First-principles data

Task: estimate the r2SCAN+rVV10 result for a substrate-free ZrO<sub>2</sub> film 5 cation layers thick, cut parallel to the (111) plane of the cubic Fm-3m crystal (H<sub>2</sub>O coverage of 2 per 45 Å² on each side) (remark: not checked against measurements; the film left that phase as it relaxed, and what it became depends on the search; sensitive to the arrangement of H).
Answer: average bond length d<sub>avg</sub> of O coordinated to 3 metal atoms at the surface with lower E<sub>vac</sub> 2.16 angstrom, avg. O Bader charge (bound to 3 cations, lower-E<sub>vac</sub> face) -1.33 e, average bond length d<sub>avg</sub> of O coordinated to 4 metal atoms at the surface with lower E<sub>vac</sub> 2.25 angstrom, avg. O Bader charge (bound to 4 cations, lower-E<sub>vac</sub> face) -1.34 e, average bond length of OH bonded to 1 cation on the surface with the lower vacuum level 2.05 angstrom and atoms-in-molecules (AIM) charge averaged over OH species bonded to 1 cation on the face with the lower-lying vacuum level -0.67 e

Q: What does r2SCAN+rVV10 give for a vacuum-separated Hf<sub>0.5</sub>Zr<sub>0.5</sub>O<sub>2</sub> (100) slab containing 8 cation planes and constructed from the tetragonal structure (space group P42/nmc) ((hkl) in the 3.6 × 3.6 × 5.2 Å cell setting, Hf/Zr ordered in alternate planes, 1×2 in-plane supercell, no adsorbates) (remark: not checked against measurements; the film left that phase as it relaxed, and what it became depends on the search)?
A: The mean bond distance from surface O to its 3 nearest-neighbor cations is 2.15 angstrom and the average net atomic charge (Bader) of surface oxygen with 3 cation neighbors is -1.31 e.

Q: What does r2SCAN+rVV10 give for an m-HfO<sub>2</sub> (001) slab in vacuum (P21/c, 6 cation layers) (2 O replaced by NH on each surface per 26 Å² cell) (remark: not checked against measurements)?
A: The mean bond distance from surface O to its 3 nearest-neighbor cations is 2.07 angstrom and the average net atomic charge (Bader) of surface oxygen with 3 cation neighbors is -1.29 e.